First-principles data

Crystal; Symmetry; Case; Method; Remark; Result
B-O bond breaking by aqueous HCl etchant in a B(OH)2-OSi(OH)3 cluster model of BSG (borosilicate glass); -; 3 more waters included explicitly, 1 mol dm⁻³ etchant with its components already associated, proceeds associatively; LC-ωPBE-D3(BJ)/SMD//B3LYP-D4; "this method missed its lab check; the change with temperature is unreliable"; log10 of the per-bond transition state theory rate in s⁻¹ at 80 °C with 1 M preformed etchant complex -2.3
O_i in W(001)/o-Hf0.5Zr0.5O2/W(001); -; 2.9 Å into the electrode, measured from interface 1, 7.5×10¹³/cm²; GGA-PBEsol; "one site in one model; the oxide holds a little charge at the Fermi level; only its sign was checked against measurements"; electron barrier shift (positive for an increase in effective work function) -0.01 eV
gas-phase reaction MoCpH(CO)3 + NH3 → MoCp(NH2)(CO)3 + H2; -; -; PBE0-D3(BJ); -; "imaginary frequency of the transition state (absolute value) 1143 cm^-1; internuclear distance of the partially broken N-H bond in the activated complex 1.479 Å; internuclear distance of the partially broken Mo-H bond in the activated complex 1.930 Å; transition-state H-H bond length (bond being formed) 0.950 Å; Mo···N separation in the TS structure for the nascent bond 2.114 Å"
amorphous phase of In-Ga-Zn-O with 2:1:2 cation stoichiometry; -; "Zn atom (bonded to 4 O; 3.31 Å from the defect) at an O vacancy holding two H (charge 0; as two H on metals; the missing O was bonded to 3 In and 1 Ga; nearest metals Ga at 1.9 Å, In at 2.3 Å, In at 2.6 Å, In at 2.6 Å and Ga at 3.3 Å)"; r²SCAN; "such values missed their lab check; a learned potential made the glass; the sign means little, as η is near 1"; "C_Q (e²qQ/h) of ⁶⁷Zn -18.0 MHz; asymmetry parameter of the nuclear quadrupole interaction 0.90"
5-layer stack of BN in Ab Ca Ab Ba Ac stacking; -; stacking order: bottom → top, anions: uppercase; r²SCAN+rVV10; not checked against measurements; "binding energy per interface between layers 21.49 meV/Å²; dipole potential step (upper vacuum relative to lower vacuum) 125.2 mV; out-of-plane 2D polarization (positive upward) 1.109 pC/m"
substitutional H on an O site in amorphous indium zinc oxide (In/Zn = 1/3); -; +1 charge state, H–Zn bond lengths 1.68 Å and 1.72 Å, shortest H···O distance 2.74 Å; r²SCAN; "a learned potential made the glass; this method's wavenumbers just missed their lab check"; "ω_max of H (harmonic) 1423 cm^-1; QTAIM charge of H -0.45 e"
methylated amorphous SiO2 (a model of SiOCH), with 2.8 Si-CH3 and 1.4 OH per nm²; -; "reaction [C5H15N2Si]* + Ru(tmm)(CO)3 → [C5H15N2Si]Ru(tmm)(CO)2* + CO (Ru(tmm)(CO)3 = tricarbonyl(trimethylenemethane)ruthenium) at a full inhibitor layer of tris(dimethylamino)(methyl)silane (bound by SiMe(NMe2)3 + H* → SiC5H15N2* + C2H7N; 0.7 per nm²), 1.45 nm² cell, gas at 10 Pa"; transition-state theory on ωB97M-V//r²SCAN+rVV10; "not checked against measurements; an unconfirmed saddle; one patch of a glass that a learned potential made; the slab may have a lower form; with estimated vibrations"; "log10 of the net rate per site in s⁻¹ at 150 °C, for this reaction in the absence of competing ones -17.3; log10 of the net rate per site in s⁻¹ at 250 °C, for this reaction in the absence of competing ones -14.1; log10 of the net rate per site in s⁻¹ at 350 °C, for this reaction in the absence of competing ones -11.9"
gas-phase reaction SnH3Et → SnH4 + C2H4; -; -; transition-state theory on r²SCAN-D4//PBE0-D3(BJ); not checked against measurements; "log10 of the high-pressure-limit rate constant in s⁻¹ at 200 °C -23.7; log10 of the high-pressure-limit rate constant in s⁻¹ at 300 °C -17.3; log10 of the high-pressure-limit rate constant in s⁻¹ at 400 °C -12.7"
hexagonal InNbS2; P-6m2; geometry optimized at the r²SCAN level; LAK; -; "specific Sharvin conductance, (0001) plane 0.197 ×10¹⁵ S/m²; specific Sharvin conductance, (10-10) plane 0.326 ×10¹⁵ S/m²; specific Sharvin conductance, (11-20) plane 0.318 ×10¹⁵ S/m²; specific Sharvin conductance, (10-11) plane 0.324 ×10¹⁵ S/m²"
otherwise H-covered Si(001)-2×1, with one C atom in the nearest like top site that isn't bonded to the site; -; reaction SiH2Cl2(g) → SiH2Cl* + Cl* (dissociative adsorption) at the two atoms of one dimer (bare Si and bare Si), 2.36 nm² cell; rev-vdW-DF2//r²SCAN+rVV10; r2SCAN+rVV10 missed its lab check on barriers; "activation energy from the adsorbed state 0.15 eV; transition state energy with respect to the isolated reactants -0.29 eV; reverse barrier height E_b,rev 1.95 eV; ΔE‡_overall, largest rise from any state to a subsequent one 0.15 eV"
wurtzite ZnO doped with 50% Mg on the cation sites; -; (0001) film, equibiaxial strain +1%, one SQS realization (Zn24Mg24O48), single polarization domain; DFT-LDA; not checked against measurements; "piezoelectric tensor element e33 1.79 C/m²; piezoelectric tensor element e31 -0.65 C/m²; piezoelectric tensor element e15 -0.43 C/m²; e31,eff of a substrate-clamped thin film -1.88 C/m²"
interstitial fluorine in amorphous gallium zinc oxide (Ga:Zn = 1:2); -; fluoride site in the -1 state, F bound to 3 Zn (2.04, 2.11, 2.15 Å), E_F at the CB edge, vs. ½F2; r²SCAN; "a learned potential made the glass; not checked against measurements; one site in one model"; charged-state formation energy (q = -1) -3.46 eV